With r²SCAN, we obtain for Au3PdMg4 (space group R-3m, no. 166) a resistivity times mean free path along worst axis of 14.8 ×10⁻¹⁶ Ω m².
With r2SCAN+rVV10, we obtain for InTlS (space group P21/m, no. 11) a wavelength (dip in reflectance) of 470 nm and a reflectance (dip in reflectance) of 38 %.
With r²SCAN, we obtain for AgCaSrGe (space group F-43m, no. 216) a plasma frequency of 3.89 eV, a rms Fermi velocity of 4.84 ×10⁵ m/s and a resistivity times mean free path of 19.6 ×10⁻¹⁶ Ω m².
Calculations on PaSe2I2 (space group C2/m, no. 12) with r2SCAN+rVV10 yield a site moments (Pa) of 0.92 μB.